VCoSi in Pnma, (010) surface, 7.1 Å film by DFT-PBE -> ⟨dNN⟩ 2.302 Å, slab thickness between the outermost nuclei 5.773 Å, smallest interatomic separation 2.218 Å
HfVO4(010) slab in Cmmm, No. 65, 6.6 Å thick film by DFT-r2SCAN -> ⟨dNN⟩ 1.905 Å, slab thickness between the outermost nuclei 5.865 Å, smallest interatomic separation 1.815 Å
galena (lead monosulfide) in Fm-3m, No. 225, (001) surface, 17.7 Å thick film by DFT-PBEsol -> ⟨dNN⟩ 2.786 Å, slab thickness between the outermost nuclei 14.62 Å, smallest interatomic separation 2.751 Å
PdCrSb2(10-10) slab in P-3m1, No. 164, 10.6 Å thick film by DFT-PBEsol -> ⟨dNN⟩ 2.687 Å, slab thickness between the outermost nuclei 9.225 Å, smallest interatomic separation 2.653 Å
CdPb3O4 in P4mm, No. 99, 2D sheet, 2L by rev-vdW-DF2 -> ⟨dNN⟩ 2.305 Å, z_max − z_min of the atomic positions 15.54 Å, average layer-to-layer distance 9.059 Å
ZrTiN2(110) slab in P4/mmm, No. 123, 8.9 Å thick film by DFT-PBE -> ⟨dNN⟩ 2.128 Å, slab thickness between the outermost nuclei 6.830 Å, smallest interatomic separation 2.009 Å
ScAlO3 in R3c, (11-20) surface, 5.1 Å film by DFT-PBEsol -> ⟨dNN⟩ 1.877 Å, slab thickness between the outermost nuclei 4.153 Å, smallest interatomic separation 1.785 Å
ilmenite NiTiO3 in R-3, (0001) surface, 9.0 Å film by DFT-PBEsol -> ⟨dNN⟩ 1.874 Å, slab thickness between the outermost nuclei 6.872 Å, smallest interatomic separation 1.798 Å
rocksalt magnesium monosulfide(001) slab, 10.4 Å thick film by DFT-PBEsol -> ⟨dNN⟩ 2.547 Å, slab thickness between the outermost nuclei 7.934 Å, smallest interatomic separation 2.499 Å
BiSbSeTe2 in R3m, sheet, 2 layers by PBE+D3(BJ) -> ⟨dNN⟩ 2.980 Å, z_max − z_min of the atomic positions 17.19 Å, average layer-to-layer distance 9.851 Å
In5PAsSb3 in R3m, (11-20) surface, 8.9 Å film by DFT-PBEsol -> ⟨dNN⟩ 2.674 Å, slab thickness between the outermost nuclei 7.713 Å, smallest interatomic separation 2.521 Å
WNb, (100)-oriented film, approx. thickness 10 Å, Re instead of the outermost Nb by DFT (LDA) -> ⟨dNN⟩ 2.632 Å, z_max − z_min of the atomic positions 7.494 Å, distance from a substituted site to the nearest host atom in the film 2.578 Å
NiFe(001) slab in Cccm, No. 66, 8.7 Å thick film by DFT-PBE -> ⟨dNN⟩ 2.426 Å, slab thickness between the outermost nuclei 7.341 Å, smallest interatomic separation 2.379 Å
BaSrRh4Ge4 in C2/m, (010) surface, 8.4 Å film by DFT-PBEsol -> ⟨dNN⟩ 2.554 Å, slab thickness between the outermost nuclei 6.986 Å, smallest interatomic separation 2.333 Å
TiWCN(11-20) slab in P3m1, No. 156, 8.6 Å thick film by DFT (LDA) -> ⟨dNN⟩ 2.060 Å, slab thickness between the outermost nuclei 7.022 Å, smallest interatomic separation 1.927 Å
InAl2SbAs2(100) slab in Imm2, No. 44, 8.4 Å thick film by DFT-r2SCAN -> ⟨dNN⟩ 2.507 Å, slab thickness between the outermost nuclei 6.998 Å, smallest interatomic separation 2.420 Å
rutile vanadium(IV) oxide(100) slab in P4_2/mnm, No. 136, 11.3 Å thick film by DFT (LDA) -> ⟨dNN⟩ 1.827 Å, slab thickness between the outermost nuclei 11.03 Å, smallest interatomic separation 1.736 Å
LiBeP(100) slab in P4/nmm, No. 129, 5.4 Å thick film by DFT-PBE -> ⟨dNN⟩ 2.269 Å, slab thickness between the outermost nuclei 3.842 Å, smallest interatomic separation 2.079 Å
Pd2Pt2Br7Cl, 2D sheet by DFT-PBEsol -> ⟨dNN⟩ 2.391 Å, z_max − z_min of the atomic positions 5.393 Å, lattice constant a 6.523 Å, unit-cell parameter b 8.417 Å, average distance from Cl to its 2 nearest neighbors 2.310 Å, average distance from Br to its 2 nearest neighbors 2.425 Å
tetragonal LaOBiS2, 2D sheet, 1-layer slab by PBE+D3(BJ) -> ⟨dNN⟩ 2.513 Å, z_max − z_min of the atomic positions 10.92 Å, lattice constant a 4.013 Å
TaNb3 in Fm-3m, (110) surface, 9.3 Å film by DFT-PBEsol -> ⟨dNN⟩ 2.746 Å, slab thickness between the outermost nuclei 6.776 Å, smallest interatomic separation 2.734 Å
Cu2ZrP2(0001) slab in P-3m1, No. 164, 18.2 Å thick film by DFT-PBEsol -> ⟨dNN⟩ 2.328 Å, slab thickness between the outermost nuclei 15.86 Å, smallest interatomic separation 2.190 Å
HfZrIn2 in P21/m, (010) surface, 4.1 Å film by DFT-PBEsol -> ⟨dNN⟩ 2.875 Å, slab thickness between the outermost nuclei 2.914 Å, smallest interatomic separation 2.871 Å
GaAlTeO6(100) slab in P-42_1m, No. 113, 9.1 Å thick film by DFT-PBE -> ⟨dNN⟩ 1.898 Å, slab thickness between the outermost nuclei 8.928 Å, smallest interatomic separation 1.782 Å